Calculated properties

monoclinic Sn2GeSi4C3 [Cm] by r²SCAN → enthalpy of formation 0.32 eV atom⁻¹